Calculated properties

When Sr2HfSnO6 in P4/mmm is calculated with GGA-PBE, the computed minimum vertical band gap is 2.790 eV.
We ran HSE06@PBE on a 2D sheet of SnSe (stannous selenide) and found that its computed E_g is 1.09 eV.
When trigonal YCl (yttrium monochloride) in P-3m1 is calculated with r²SCAN+D3(BJ), the density is 3.727 g/cm³, the average nearest-neighbor distance ⟨d_NN⟩ is 2.764 angstrom, the lattice parameter a is 3.678 angstrom, the lattice parameter c is 9.457 angstrom and the average Cl-site bond length (3 nearest neighbors) is 2.764 angstrom.
When gamma-titanium monohydride in P4_2/mmc (10 GPa) is calculated with DFT-LDA, the (V − V_0)/V_0 is -6.062 %.
When cubic intermetallic NiW2 in Fm-3m (fixed NiCu2 cell) is calculated with GGA-PBEsol, the average nearest-neighbor distance ⟨d_NN⟩ is 2.335 angstrom and the average W-site bond length (4 nearest neighbors) is 2.335 angstrom.
When cubic gallium cobalt oxide (GaCoO3) in Pm-3m is calculated with SevenNet-l3i5 (machine-learned potential) (remark: without LO-TO splitting), the highest optical phonon frequency at Γ is 572 cm⁻¹.
When monoclinic strontium zirconium tin oxide (Sr2ZrSnO6) in C2/m (under biaxial strain of -0.75% in the (001) plane) is calculated with SevenNet-0 (machine-learned potential), the strain energy per atom is 1.220 meV atom⁻¹ and the average in-plane stress (tensile positive) is -1.851 GPa.
We ran PET-OMat-S+D3(BJ) (machine-learned potential) on WMoS2Se2 in P3m1 (+1% biaxial strain in the (0001) plane) and found that its min. optical phonon freq. at Γ (imag. as negative) is 15.62 cm⁻¹.
We ran WC on trigonal In2AlP2As in P3m1 and found that its effective mass of electrons is 0.06 mₑ.
When trigonal HgMg3S3Se in P3m1 is calculated with GLLB-SC, the hole eff. mass (directional harmonic avg.) is 0.521 mₑ.
We ran MS2 on AgCuCl2 in R3m and found that its hole eff. mass (directional harmonic avg.) is 1.008 mₑ.
We ran GGA-PBE on monoclinic thallium sodium silver selenide (Tl2Na3Ag3Se4) in Cm and found that its atomic volume is 28.0 Å^3/atom.
We ran GGA-PBEsol on orthorhombic HfZr2GeO8 in Pmm2 and found that its lattice parameter a is 3.507 angstrom, its cell parameter along the b axis is 3.519 angstrom, its lattice parameter c is 10.50 angstrom, its density is 7.197 g/cm³ and its average nearest-neighbor distance ⟨d_NN⟩ is 2.008 angstrom.
When alpha-manganous sulfide in Fm-3m (biaxially strained by +2.4% in the (001) plane, cell otherwise fixed) is calculated with GGA-PBE (remark: not the ground state), the average nearest-neighbor distance ⟨d_NN⟩ is 2.551 angstrom, the shortest Mn nearest-neighbour distance is 2.551 angstrom and the distance from manganese to the furthest atom in its first coordination sphere is 2.613 angstrom.
We ran GGA-PBEsol on tetragonal magnesium zinc oxide (MgZnO2) in P4/mmm (ε = -4.5% along [100], all other strain components zero) and found that its static dielectric constant ε_0 is 13.9.
We ran WC on tetragonal intermetallic Ni4MnAg3 in I4/mmm and found that its N(E) within ~0.2 eV of E_F is 0.988 states/eV per atom, its spin polarization P close to the Fermi level is -54.80 % and its maximum local spin moment is 3.610 μB.
When cubic intermetallic Pt7Ag in Fm-3m is calculated with GGA-PBE, the computed E_g is 0.00 eV.
We ran GGA-PBE on Sn2STe in P4/mmm and found that its density is 5.624 g/cm³, its average nearest-neighbor distance ⟨d_NN⟩ is 3.082 angstrom, its lattice parameter a is 4.358 angstrom, its lattice parameter c is 6.173 angstrom and its average Sn-site bond length (6 nearest neighbors) is 3.083 angstrom.
When orthorhombic intermetallic Fe7Pd in Cmmm (uniaxially strained by -1% along [100]) is calculated with DFT-LDA, the N(E) within ~0.2 eV of E_F is 0.934 states/eV per atom, the spin polarization P close to the Fermi level is 6.60 % and the maximum local spin moment is 2.692 μB.
We ran GGA-PBEsol on rhombohedral Cs2FCl in R-3m and found that its E_f is -2.33 eV/atom.
We ran GGA-PBE on orthorhombic Ti2GeSi3 in C222 (uniaxially strained by +1.2% along [001]) and found that its N(E) within ~0.4 eV of E_F is 0.371 states/eV per atom, its strain energy per atom is 1.522 meV atom⁻¹ and its σ (uniaxial, tension positive) is 3.214 GPa.
We ran GGA-PBE on orthorhombic titanium molybdenum nitride (TiMoN2) in Pmma and found that its computed E_g is 0.00 eV.
Experimentally, Co (Fm-3m) has a saturation moment per atom of 1.8 μB (fcc). When Co in Fm-3m is calculated with r²SCAN, the net spin moment is 1.82 μB/atom.
We ran GGA-PBE on α-caesium lead triiodide and found that its computed E_g is 1.27 eV.
We ran r²SCAN on monoclinic tin silicide (SnSi7) in Cm and found that its atomic volume is 21.7 Å^3/atom.
We ran GGA-PBEsol on tetragonal SrPbHfTiO6 in I-4 and found that its computed minimum vertical band gap is 2.686 eV.
We ran HSE06@PBE on monoclinic Al2GeSiO7 in Cm (under biaxial strain of -0.5% in the (001) plane) and found that its computed E_g is 5.31 eV.
When monoclinic TlVOF3 in P2_1 is calculated with PBE+U, the maximum local spin moment is 1.070 μB.
When rhombohedral tantalum chromium carbide (TaCr4C5) in R-3m (spin polarization neglected) is calculated with GGA-PBEsol (remark: doubtful), the N(E) within ~0.2 eV of E_F is 0.811 states/eV per atom and the total energy with respect to the ferromagnetically initialized calculation is 23.49 meV per Cr atom.
We ran GGA-PBEsol on tetragonal lead hafnium titanium oxide (Pb2HfTiO6) in P4mm and found that its hole eff. mass (directional harmonic avg.) is 0.512 mₑ.
When rhombohedral sodium tantalum niobium oxide (Na2TaNbO6) in R3 is calculated with GW (G₀W₀@PBE), the computed minimum vertical band gap is 4.099 eV.
When monoclinic WMo3S4Se4 in Cm (uniaxially strained by +4.5% along [001]) is calculated with GFN1-xTB (tight binding), the effective mass of electrons is 0.85 mₑ.